Simulation summary

When the aqueous cleavage of the Si-Ge bond of Si(OSiH3)3-GeH3 (a cluster model of SiGe under its native oxide) by water (neat H₂O, associative path, 3 added explicit H₂O) is calculated with PBE0-D3(BJ)/SMD//B3LYP-D4 (remark: this method missed its lab check; in ωB97M-V/SMD it lies below a neighboring minimum, so is no barrier from that side), the G_rel of the 3rd TS (H transfer, T = 25 °C, zero at separated reactants) is 43.8 kJ/mol. When a full inhibitor layer of ethanol (bound by EtOH + OH* → C2H5O* + H2O) on amorphous WO3 slab with a surface OH density of 4.1 per nm², modeling the native oxide on tungsten (lateral cell area 1.46 nm², 3.4 molecules per square nanometre) is calculated with r2SCAN+rVV10 (remark: this method missed its lab check on layers' densities and losses; another form might fill its gaps; one patch of a glass that a learned potential made; this layer may not form), the mean ΔE_rxn per molecule is -0.23 eV and the energy change on re-adsorption of the most loosely bound inhibitor molecule is 0.00 eV. We ran transition-state theory on HSE06-D3(BJ)//r2SCAN+rVV10 on H2 adsorbed on a full inhibitor layer of acetic acid (bound by AcOH + OH* → C2H3O2* + H2O; 5.6 per nm²) on Cu2O(100) surface bearing 5.6 bridging OH groups per nm², representing the native oxide of copper (in-plane cell area 1.43 nm², pressure of the gas 10 Pa) (remark: r2SCAN+rVV10 missed its lab check on layers' densities and losses; the reference surface relaxed to a lower form) and found that its log10 of the equilibrium fractional coverage by the intact molecule at 250 °C, ignoring reactions is -8.3. We ran r2SCAN+rVV10 on the reaction SiHCl3(g) → SiCl3* + H* (dissociative adsorption; SiCl3 goes to the Si rest atom and H to the Si adatom) at an adatom and the nearest rest atom (bare Si and bare Si) on clean Si(111)-2×2 with adatoms (1.54 nm² surface cell) and found that its Si-Si distance at the transition state (a bond that the reaction forms) is 2.49 Å, its TS bond length of the new H-Si bond is 2.47 Å and its TS bond length of the scissile Si-H bond is 1.52 Å. When the gas-phase dissociation Hf(NMe2)3(NEtMe) → Hf(NMe2)3 + NEtMe is calculated with ωB97M-V//ωB97X-D3(BJ) (remark: not checked against measurements), the bond dissociation energy D_0 is 4.17 eV. We ran RPBE on a lone H ad-atom on Ag(111) (remark: not checked against measurements) and found that its E_ads (vs. isolated atom, negative = bound) is -1.910 eV. We ran optB88-vdW//rev-vdW-DF2 on an adlayer of NH on Mo/N-terminated β-Mo2N(001) (1.08 nm² cell) (remark: not checked against measurements; the surface itself rearranges) and found that its integral formation energy per adsorbate at 9.3 nm⁻², NH3(g)/H2(g) references is -0.14 eV and its integral formation energy per adsorbate at 11.1 nm⁻², NH3(g)/H2(g) references is 0.00 eV. We ran ωB97M-V/SMD//B3LYP-D4 on the aqueous reaction SiF3-NHSiH3 + NH2O⁻ (Si–N scission, SiN_x cluster model) (3 extra explicit H2O, [etchant] = 1 M, associative alternative to the lowest pathway found) (remark: this method missed its lab check; rough, as a constrained structure stands in for a saddle; ωB97M-V's Si-N barriers are far below those from measured etch rates) and found that its Δ‡G at 25 °C (greatest increase from the reactants or any preceding local minimum) is 37.6 kJ/mol. When fcc iridium (111) surface with 12.7 oxygen atoms per square nanometer, deposited at random sites and annealed (averaged over 2 independent structures, in-plane cell area 102 Å²) is calculated with r2SCAN + Boltzmann transport (remark: this method missed its lab check; some of the deposited atoms didn't stay), the diffusivity of surface scattering, 1 - p (0 if perfectly specular) is 0.904 and the (ρ − ρ_bulk)·d per surface of a thick film is 5.30 μΩ cm nm. We ran r2SCAN ΔSCF on r2SCAN+rVV10 geometries on a Cl atom (bonded to Si, and to Ru of the surface; one of 2 alike) of intact adsorbed Si(nPr)Cl3 on Ru(0001) (clean surface) (at a coverage of 0.99/nm²) (remark: its lab check passed, but had no case like this; at best metastable, as a reacted form is lower) and found that its Cl 2p3/2 binding energy (referenced to the Fermi level, calibrated to one measured line) is 200.41 eV. When SiHN(CH3)2 on Co/Si-terminated CoSi(100) is calculated with rev-vdW-DF2, the net QTAIM charge on the adsorbate is -0.03 e, the ΔΦ upon adsorption (1 adsorbate per 1.17 nm²) is -0.77 eV and the highest adsorbate normal-mode frequency (harmonic approximation) is 3025 cm-1. When the Fe(CO)2 + F⁻ channel of DEA to gaseous FeF(CO)2 is calculated with PBE0-D3(BJ)//ωB97X-D3(BJ) (remark: not checked against measurements; the double hybrid and the other functionals disagree; a ground state's spin is unsure), the thermochemical threshold at 0 K is 1.79 eV.